First-principles data

transition-state theory on ωB97M-V//r2SCAN+rVV10 gives the reaction O-[C3H9Si]* + HfCl4 → O-HfCl3* + [C3H9Si]Cl at a full inhibitor layer of (dimethylamino)trimethylsilane (bound by SiMe3(NMe2) + H* → SiC3H9* + C2H7N; 3.4 per nm²) on amorphous InGaZnO4 with 6.9 OH per nm² (1.16 nm² cell, gas at 10 Pa) (remark: not checked against measurements; one patch of a glass that a learned potential made; the slab has a lower form; with estimated vibrations) a log10 of the rate constant of the reaction from the adsorbed state in s⁻¹ (250 °C) of -5.7.
transition-state theory on HSE06-D3(BJ)//r2SCAN+rVV10 predicts that the reaction MoCl5 → MoCl4* + Cl* at a full inhibitor layer of acetic acid (bound by AcOH + OH* → C2H3O2* + H2O; 4.1 per nm²), less one molecule per cell, on amorphous TiO2 film surface with an areal OH density of 4.1/nm² (lateral cell area 1.46 nm², under 10 Pa of gas) (remark: not checked against measurements; one patch of a glass that a learned potential made; with estimated vibrations) has a log10 of the rate constant of the reaction from the adsorbed state in s⁻¹ (400 °C) of 6.3.
transition-state theory on rev-vdW-DF2//r2SCAN+rVV10 predicts that the reaction PhCOOH → C7H5O2* + H* (by C-H scission; PhCOOH = benzoic acid) on bare Mo(110) (1.12 nm² cell, gas at 10 Pa) (remark: this method missed its lab check on sticking probabilities; with estimated vibrations) has a log10 of the rate constant of the reaction from the adsorbed state in s⁻¹ (250 °C) of 5.0.
transition-state theory on optB88-vdW//r2SCAN+rVV10 predicts that the reaction Hf(NMe2)4 → Hf(NMe2)3* + NMe2* (Hf(NMe2)4 = tetrakis(dimethylamido)hafnium) at a full inhibitor layer of benzenethiol (bound by PhSH → C6H5* + S* + ½ H2; 1.9 per nm²) on bare Ru(0001) (1.57 nm² cell, gas at 10 Pa) (remark: not checked against measurements; an unconfirmed saddle; the inhibitors move aside, over an unknown barrier; with estimated vibrations) has a log10 of the rate constant of the reaction from the adsorbed state in s⁻¹ (250 °C) of -9.0.